DFT results

Al(C2H5)3* dissociation into Al(C2H5)2* and C2H5* on the Al/Ir-terminated IrAl(110) surface by RPBE//rev-vdW-DF2 (remark: a bond is so stretched that an adsorbate may be little more than its pieces; it probably has a faster way to split; no saddle, as the path falls straight to the products; the top lies below the separated reactants or products) => energy barrier of the proposed pathway from the adsorbed reactant -0.05 eV
splitting of chemisorbed Rh(CH2CHCH2) into a rhodium adatom and adsorbed CH2CHCH2 on Rh(211) by optB88-vdW//rev-vdW-DF2 (remark: the same calculation in rev-vdW-DF2 missed its lab check; no saddle was found on the path) => energy barrier of the proposed pathway from the adsorbed reactant 0.00 eV
reaction MoCp(CO)(NO)* → Mo(CO)(NO)* + (Cp)* on Mo(110) by rev-vdW-DF2 (remark: this method missed its lab check; a much lower path may exist; an earlier saddle may be higher; no saddle, and the path may rise further) => energy barrier of the proposed pathway from the adsorbed reactant 1.93 eV
reaction Ru(chd)(CO)3* → Ru(chd)(CO)2* + CO* on Ru(0001) precovered with 10.1 H per nm², 1.59 nm² cell, chd: 1,3-cyclohexadiene by r2SCAN+rVV10//rev-vdW-DF2 (remark: the same calculation in rev-vdW-DF2 missed its lab check on clean surfaces' barriers; the search may have missed a lower arrangement of the layer; no saddle was found on the path) => energy barrier of the proposed pathway from the adsorbed reactant 0.11 eV, peak energy of the proposed reaction pathway with respect to the gaseous reactant -3.62 eV, shift in the gas-referenced energy maximum of the proposed path relative to the clean surface 0.55 eV
reaction Al(CH3CH(CH2)CH3)3* → Al(CH3CH(CH2)CH3)2* + CH3CH(CH2)CH3* on Al-terminated θ-CuAl2(001) precovered with 1.6 CH3CH(CH2)CH3 per nm², slab area 1.83 × 10⁻¹⁴ cm² per cell by rev-vdW-DF2 (remark: this method missed its lab check on clean surfaces' barriers; the layer rearranges into a lower form than its reference; an adsorbed state may be short-lived; it may split as it lands; counts from the reactant's rearranged layer; the top may be too high, as its layer is in a higher form than the reactant's; no saddle, as the path falls straight to the products) => energy barrier of the proposed pathway from the adsorbed reactant 0.19 eV
reaction Ir(MeCp)(cod)* → Ir(cyclo[CCH2CH2CHCHCH2CH2CH])(MeCp)* + H* on Ir(111), cod: 1,5-cyclooctadiene by optB88-vdW//rev-vdW-DF2 (remark: the same calculation in rev-vdW-DF2 missed its lab check; no saddle was found on the path) => energy barrier of the proposed pathway from the adsorbed reactant 0.55 eV, peak energy of the proposed reaction pathway with respect to the gaseous reactant -0.82 eV
the reaction Ni(CO)4* → Ni(CO)3* + CO* on Al/Ni-terminated NiAl(110) precovered with 2.1 C2H5 per nm², 0.94 nm² cell by optB88-vdW//rev-vdW-DF2 (remark: the same calculation in rev-vdW-DF2 missed its lab check on clean surfaces' barriers; an adsorbed state may be short-lived; no saddle was found on the path) => energy barrier of the proposed pathway from the adsorbed reactant 0.09 eV
decomposition of adsorbed Al(N(CH3)2)Br to adsorbed AlBr and N(CH3)2 on the Al/Sc termination of Al3Sc(111) by rev-vdW-DF2 (remark: this method missed its lab check; no saddle was found on the path) => energy barrier of the proposed pathway from the adsorbed reactant 0.68 eV
reaction Al(N(CH3)2)(C2H5)2* → Al(N(CH3)2)(C2H5)* + C2H5* on Al-terminated Al3Ta(110) by RPBE//rev-vdW-DF2 (remark: no saddle was found on the path) => energy barrier of the proposed pathway from the adsorbed reactant 0.04 eV, peak energy of the proposed reaction pathway with respect to the gaseous reactant -0.51 eV
SiClN(CH3)2* -> SiN(CH3)2* + Cl* on RhSi(011) with the MnP structure, Si-terminated, in the b < a < c setting by RPBE//rev-vdW-DF2 (remark: no saddle, as the path falls straight to the products; the top lies below the separated reactants or products) => energy barrier of the proposed pathway from the adsorbed reactant 0.09 eV